Compound & Space group & Method & Result \\
\hline
monoclinic CCPSe & No. 5 & r²SCAN+rVV10 & nearest neighbours (P–P) 2.20 Å; nearest neighbours (P–Se) 2.20 Å; nearest neighbours (Cr–Se) 2.56 Å; nearest neighbours (Cu–Se) 2.61 Å \\
orthorhombic Cu2MgSiSe2S2 & No. 42 & r2SCAN & nearest neighbours (Si–S) 2.16 Å; nearest neighbours (Si–Se) 2.28 Å; nearest neighbours (Cu–S) 2.29 Å; nearest neighbours (Mg–S) 2.48 Å \\
rhombohedral NaBa3RuO6 & No. 167 & r2SCAN & nearest neighbours (Ru–O) 1.99 Å; nearest neighbours (Na–O) 2.41 Å; nearest neighbours (Ba–O) 2.71 Å \\
orthorhombic RbCuO2 & No. 63 & r2SCAN & nearest neighbours (Cu–O) 1.82 Å; nearest neighbours (Rb–O) 2.81 Å \\
SrCaAg2P2 & P-3m1 & r2SCAN & nearest neighbours (Ag–P) 2.52 Å; nearest neighbours (Ca–Ag) 3.13 Å; nearest neighbours (Sr–P) 3.27 Å \\
Rb2CoS2 & Ibam & r²SCAN+rVV10 & nearest neighbours (Co–S) 2.32 Å; nearest neighbours (Rb–S) 3.34 Å \\
hexagonal Nb3AsTe3 & No. 176 & r2SCAN & nearest neighbours (Nb–As) 2.67 Å; nearest neighbours (Nb–Te) 2.75 Å \\
trigonal RhSeF & No. 156 & r²SCAN+rVV10 & nearest neighbours (Rh–F) 2.28 Å; nearest neighbours (Rh–Se) 2.35 Å \\
triclinic La4Cu6MnS10 & No. 2 & r2SCAN & nearest neighbours (Cu–S) 2.26 Å; nearest neighbours (Mn–S) 2.56 Å; nearest neighbours (La–S) 2.88 Å \\
cubic tin(IV) sulfide & No. 227 & r2SCAN & nearest neighbours (Sn–S) 2.58 Å \\
monoclinic SnGe2O6 & No. 15 & r2SCAN & nearest neighbours (Ge–O) 1.72 Å; nearest neighbours (Sn–O) 1.98 Å \\
rhombohedral zirconium(I) bromide & No. 166 & r²SCAN+rVV10 & nearest neighbours (Zr–Br) 2.77 Å \\
clinopyroxene CaCoSi2O6 & - & r²SCAN+U & nearest neighbours (Si–O) 1.59 Å; nearest neighbours (Co–O) 2.07 Å; nearest neighbours (Ca–O) 2.33 Å \\
monoclinic La2BiO5 & No. 5 & r2SCAN & nearest neighbours (Bi–O) 2.12 Å; nearest neighbours (La–O) 2.26 Å \\
tetragonal S12A7 & No. 82 & r2SCAN & nearest neighbours (Al–O) 1.72 Å; nearest neighbours (Sr–O) 2.27 Å \\
orthorhombic Th2B2C3 & No. 58 & r2SCAN & nearest neighbours (B–C) 1.49 Å; nearest neighbours (Th–C) 2.49 Å \\